Relaxed structures from a DFT study of an O vacancy holding one H in amorphous In-Mg oxide (In:Mg = 5:1)

They can include metastable forms and reference structures, such as a clean host or a free molecule. Learned potentials proposed many of the starting structures, and made any amorphous part.

A periodic cell (HIn50Mg10O84, charge +1), relaxed in HSE06:
145
Lattice="12.3661 0 0 0 12.3661 0 0 0 12.3661" pbc="T T T"
In 11.608 4.077 0.083
O 4.282 3.112 0.245
In 6.889 11.188 0.21
In 5.022 5.226 0.408
O 11.681 6.147 0.61
O 9.638 3.725 0.737
O 2.251 1.134 0.848
O 11.405 11.987 0.812
In 1.723 9.462 1.004
Mg 9.575 1.123 1.146
In 2.331 3.297 1.113
O 3.705 8.607 1.055
In 10.844 7.967 1.249
O 8.726 11.487 1.197
O 6.708 4.204 1.291
O 1.524 7.102 1.619
Mg 7.017 7.934 1.62
In 5.985 2.169 1.689
O 0.362 3.749 1.867
O 12.201 9.517 1.923
O 6.636 9.854 1.884
O 3.391 5.017 1.969
O 8.955 8.341 2.123
In 4.613 10.215 2.067
O 7.963 1.783 2.207
O 5.617 6.65 2.181
O 4.801 0.496 2.427
In 3.498 7.094 2.526
O 2.636 10.842 2.453
In 0.205 5.705 2.674
In 2.654 0.569 2.898
O 10.484 1.859 2.893
In 9.383 3.759 2.853
In 11.843 11.414 2.922
In 8.382 10.346 2.988
O 8.47 5.666 3.11
O 2.341 2.649 3.263
In 6.488 5.127 3.314
O 11.322 7.319 3.311
In 0.01 2.587 3.63
O 5.336 3.352 3.61
O 0.662 0.574 3.652
O 2.308 8.377 3.735
Mg 0.35 8.65 3.654
O 10.015 11.367 3.869
In 3.293 4.302 4.029
O 11.19 4.442 3.982
In 9.32 7.307 4.046
In 8.838 1.07 4.057
O 4.943 10.107 4.179
O 7.382 11.859 4.225
In 5.334 12.192 4.378
O 1.367 5.442 4.471
O 3.992 6.315 4.543
Mg 2.758 10.22 4.479
O 8.304 3.169 4.609
O 0.501 10.338 4.561
O 8.238 9.004 4.71
O 3.202 12.215 4.923
O 6.596 5.166 5.49
In 2.24 7.244 5.459
In 5.902 3.059 5.645
Mg 1.466 0.637 5.694
O 0.473 2.453 5.731
In 6.576 9.733 5.749
In 11.795 5.353 5.826
Mg 9.711 11.093 5.819
O 9.798 6.512 5.943
O 9.567 0.842 6.054
O 5.771 1.015 6.085
O 3.935 3.991 6.078
O 0.205 7.479 6.146
In 8.614 4.557 6.222
O 2.474 9.335 6.294
In 4.89 6.048 6.41
In 0.468 10.008 6.627
O 5.796 8.005 6.802
O 5.214 10.733 6.929
O 8.051 10.931 6.882
O 10.771 9.945 7
In 7.697 0.784 7.109
In 11.282 2.115 7.087
O 10.482 4.089 7.115
Mg 4.181 12.363 7.058
O 2.833 1.388 7.152
O 7.361 2.989 7.214
In 2.2 3.368 7.167
O 0.439 12.095 7.171
Mg 10.135 8.086 7.281
O 0.833 4.999 7.436
O 3.087 6.929 7.444
In 3.959 9.332 7.772
In 0.87 7.062 8.116
O 8.166 5.534 8.184
O 5.425 5.656 8.418
In 6.928 7.267 8.396
O 10.502 1.061 8.644
O 0.721 2.454 8.584
O 3.082 11.199 8.635
O 8.669 8.463 8.748
O 0.7 9.15 8.71
Mg 11.501 11.736 8.654
In 1.836 0.606 8.827
O 11.133 7.155 8.812
In 8.475 10.582 8.907
O 7.611 0.1 9.03
In 6.784 4.054 9.018
O 3.076 4.113 9.222
In 9.949 5.477 9.268
O 5.79 2.272 9.473
In 3.649 6.253 9.486
In 0.945 4.16 9.744
H 6.272 8.067 9.822
O 3.716 8.59 9.77
O 10.436 10.608 9.838
O 1.47 6.258 9.907
In 2.061 10.061 10.118
O 0.534 11.879 10.069
O 11.216 4.201 10.247
In 11.525 8.775 10.169
O 8.455 3.206 10.289
In 10.369 2.132 10.352
O 3.037 1.203 10.524
In 4.191 2.928 10.52
In 7.316 1.355 10.598
O 6.128 4.664 11.002
O 8.912 6.162 10.982
In 8.224 8.146 11.032
O 7.952 10.301 11.001
O 9.194 0.799 11.536
O 0.893 8.614 11.486
O 3.757 6.46 11.6
Mg 4.703 8.402 11.649
O 11.907 2.083 11.735
O 1.383 4.366 11.834
O 10.194 8.814 11.813
In 9.924 11.076 11.864
In 0.645 0.337 12.015
In 8.041 4.535 11.983
In 1.511 6.535 11.999
O 2.155 11.04 11.993
In 3.828 0.091 12.073
O 6.553 7.816 12.145
O 6.072 0.824 12.223
O 4.895 10.696 12.274

A periodic cell (HIn50Mg10O84, charge +1), relaxed in r2SCAN:
145
Lattice="12.3661 0 0 0 12.3661 0 0 0 12.3661" pbc="T T T"
In 11.584 4.078 0.071
In 6.803 11.288 0.225
O 4.288 3.124 0.35
In 4.986 5.282 0.485
O 11.702 6.149 0.535
O 11.329 12.082 0.721
O 9.633 3.504 0.77
O 2.093 1.205 0.857
Mg 9.475 1.233 1.116
In 2.298 3.323 1.118
In 10.914 7.986 1.239
O 3.709 8.698 1.194
In 1.67 9.472 1.152
O 8.669 11.587 1.23
O 6.7 4.247 1.329
O 1.489 7.176 1.626
In 5.888 2.185 1.695
Mg 6.91 7.964 1.812
O 6.545 9.901 1.809
O 0.315 3.763 1.861
O 8.94 8.331 1.886
O 4.651 0.391 2.038
O 3.29 5.073 2.021
O 12.121 9.604 2.073
O 5.537 6.631 2.231
In 4.585 10.404 2.171
O 7.853 1.772 2.295
O 2.55 10.859 2.526
In 3.434 7.164 2.6
In 0.232 5.72 2.683
In 11.644 11.558 2.774
In 2.64 0.606 2.856
In 8.292 10.255 2.912
O 10.406 1.715 2.961
In 9.346 3.634 2.955
O 8.536 5.579 3.211
O 2.331 2.679 3.255
O 11.339 7.281 3.257
In 6.509 5.205 3.369
O 0.577 0.579 3.511
In 0.005 2.582 3.624
O 5.343 3.395 3.603
O 2.094 8.405 3.808
O 9.903 11.223 3.843
Mg 0.106 8.811 3.928
O 11.187 4.352 3.977
In 8.684 0.85 4.072
In 3.302 4.305 4.061
In 9.347 7.346 4.051
O 7.562 8.521 4.112
O 4.783 10.08 4.287
O 7.197 11.615 4.345
O 1.333 5.453 4.543
Mg 2.681 10.23 4.489
O 3.964 6.358 4.583
O 8.254 3.034 4.755
O 0.566 10.568 4.795
O 3.092 12.312 4.844
H 10.239 8.868 4.99
In 5.149 12.059 5.073
Mg 1.217 0.321 5.428
In 2.23 7.284 5.517
In 6.099 3.09 5.59
O 6.647 5.239 5.569
In 6.589 9.621 5.612
O 0.731 2.341 5.695
In 11.877 5.213 5.829
Mg 9.811 10.827 5.837
O 9.904 6.399 5.934
O 9.581 0.486 5.974
O 4.056 3.995 6.088
In 8.753 4.6 6.243
O 0.164 7.598 6.216
O 6.131 1.147 6.25
O 2.622 9.369 6.369
In 4.849 6.037 6.469
In 0.685 10.088 6.843
O 10.607 3.873 6.936
O 5.692 8.092 6.891
Mg 10.587 8.135 6.868
O 8.313 9.874 6.863
O 5.389 10.979 6.963
In 11.664 2.099 7.176
In 8.24 1.203 7.296
O 7.527 3.161 7.338
In 2.446 3.252 7.256
O 11.003 10.11 7.259
O 0.54 12.252 7.254
O 0.881 4.924 7.494
O 3.051 6.817 7.463
O 3.396 1.425 7.566
In 4.11 9.525 7.83
Mg 5.148 0.567 7.966
O 8.308 5.568 8.247
In 0.886 7.01 8.151
In 7.081 7.267 8.173
O 10.33 1.159 8.508
O 5.552 5.809 8.507
O 0.87 2.399 8.627
Mg 11.431 11.761 8.598
In 2.029 0.511 8.845
O 11.102 7.33 8.77
O 0.886 9.109 8.791
O 7.456 12.357 8.805
In 8.384 10.426 8.904
O 3.259 11.127 8.938
In 6.807 4.107 9.069
O 5.784 2.127 9.314
O 3.185 4.159 9.28
O 8.289 8.345 9.332
In 9.948 5.767 9.512
In 3.691 6.316 9.559
In 1.002 4.157 9.752
O 3.937 8.533 9.795
O 10.332 10.688 9.817
O 1.487 6.272 9.948
O 0.524 11.853 10.011
In 11.57 8.947 10.119
O 11.208 4.285 10.197
In 10.349 2.223 10.293
O 8.399 3.194 10.301
In 2.178 9.983 10.298
In 7.336 1.269 10.508
O 3.092 1.222 10.623
In 4.297 2.923 10.581
O 6.009 4.472 11.011
O 7.909 10.379 11.075
O 8.898 6.131 11.268
In 8.256 8.179 11.441
O 9.188 0.833 11.453
O 11.945 2.143 11.58
O 0.898 8.653 11.552
O 3.733 6.51 11.69
O 1.383 4.371 11.837
Mg 4.697 8.512 11.792
O 10.281 8.885 11.803
In 0.627 0.361 11.935
In 9.852 11.127 11.862
In 1.484 6.546 12.028
O 6.104 0.916 12.146
In 8.014 4.43 12.075
O 2.098 11.071 12.11
In 3.797 0.126 12.239
O 6.458 7.724 12.235
O 4.85 10.678 12.176

A periodic cell (HIn50Mg10O84, charge +1), relaxed in HSE06:
145
Lattice="12.3661 0 0 0 12.3661 0 0 0 12.3661" pbc="T T T"
In 11.578 4.057 0.093
In 6.798 11.272 0.216
O 4.279 3.119 0.346
In 4.976 5.263 0.485
O 11.708 6.133 0.513
O 2.082 1.199 0.836
O 9.626 3.539 0.795
O 11.33 12.004 0.816
Mg 9.48 1.192 1.149
In 2.3 3.311 1.129
In 1.675 9.469 1.097
In 10.889 7.945 1.222
O 3.693 8.688 1.185
O 8.645 11.569 1.224
O 6.684 4.232 1.304
O 1.496 7.128 1.631
In 5.891 2.165 1.687
Mg 6.902 7.978 1.8
O 6.535 9.912 1.817
O 0.325 3.733 1.873
O 8.938 8.323 1.894
O 4.616 0.399 2.01
O 3.309 5.054 2.02
O 12.144 9.525 2.011
O 5.546 6.62 2.215
In 4.572 10.392 2.159
O 7.838 1.748 2.303
O 2.534 10.849 2.497
In 3.445 7.142 2.588
In 0.242 5.674 2.684
In 2.597 0.586 2.853
In 8.297 10.25 2.905
In 11.758 11.432 2.944
O 10.392 1.752 2.983
In 9.373 3.647 2.975
O 8.533 5.571 3.211
O 11.315 7.211 3.226
O 2.354 2.667 3.267
In 6.517 5.199 3.351
O 0.604 0.576 3.597
O 5.354 3.408 3.605
In 0.012 2.543 3.658
O 2.157 8.364 3.799
Mg 0.168 8.659 3.805
O 9.896 11.223 3.84
O 11.226 4.328 3.996
In 8.707 0.848 4.059
In 3.31 4.301 4.066
In 9.334 7.339 4.056
O 7.558 8.533 4.108
O 4.784 10.065 4.266
O 7.21 11.619 4.342
O 1.352 5.454 4.538
Mg 2.649 10.23 4.454
O 3.97 6.341 4.585
O 0.47 10.374 4.655
O 8.254 3.05 4.755
O 3.177 12.302 4.801
H 10.182 8.834 4.994
In 5.214 12.032 5.021
In 2.235 7.276 5.517
In 6.117 3.11 5.572
O 6.648 5.241 5.561
In 6.582 9.591 5.615
O 0.79 2.507 5.766
In 11.903 5.222 5.835
Mg 9.75 10.829 5.834
Mg 1.806 0.777 5.874
O 9.887 6.384 5.929
O 9.492 0.471 5.982
O 4.058 4.006 6.106
O 0.161 7.494 6.213
O 6.057 1.173 6.255
In 8.771 4.589 6.251
O 2.564 9.406 6.355
In 4.866 6.045 6.455
In 0.645 10.201 6.727
Mg 10.621 8.124 6.835
O 10.633 3.886 6.922
O 5.694 8.091 6.9
O 8.275 9.893 6.88
O 5.354 10.991 6.939
In 11.701 2.143 7.213
O 11.001 10.131 7.213
O 0.584 12.3 7.247
In 8.139 1.177 7.268
O 7.527 3.16 7.33
In 2.442 3.407 7.323
O 3.166 1.395 7.371
O 0.879 4.965 7.548
O 3.056 6.83 7.451
In 4.07 9.565 7.8
Mg 4.974 0.595 7.899
In 0.894 7.066 8.164
In 7.081 7.251 8.171
O 8.312 5.56 8.263
O 10.393 1.177 8.51
O 5.551 5.808 8.501
Mg 11.437 11.773 8.601
O 0.887 2.446 8.682
O 11.101 7.335 8.786
O 0.849 9.167 8.753
O 7.532 12.351 8.832
In 1.982 0.565 8.943
In 8.404 10.419 8.915
O 3.232 11.184 8.905
In 6.817 4.095 9.06
O 5.756 2.109 9.268
O 3.19 4.168 9.296
O 8.251 8.348 9.329
In 9.951 5.774 9.527
In 3.696 6.339 9.548
In 0.975 4.207 9.779
O 3.904 8.568 9.765
O 10.347 10.68 9.825
O 1.504 6.296 9.949
O 0.49 11.912 10.05
In 11.571 8.951 10.12
O 11.187 4.276 10.214
In 10.339 2.194 10.307
O 8.378 3.16 10.313
In 2.169 9.995 10.255
In 7.326 1.25 10.498
O 3.194 1.221 10.58
In 4.338 2.946 10.592
O 6.005 4.447 10.991
O 7.923 10.377 11.081
O 8.864 6.121 11.255
In 8.248 8.18 11.424
O 9.188 0.817 11.469
O 0.918 8.647 11.518
O 11.889 2.118 11.639
O 3.751 6.501 11.671
O 1.375 4.37 11.848
Mg 4.69 8.521 11.79
O 10.273 8.863 11.793
In 9.855 11.116 11.888
In 0.558 0.33 12.014
In 1.482 6.54 12.031
O 6.113 0.903 12.133
In 8.017 4.412 12.075
O 2.092 11.071 12.069
In 3.783 0.124 12.237
O 6.458 7.764 12.224
O 4.84 10.683 12.188
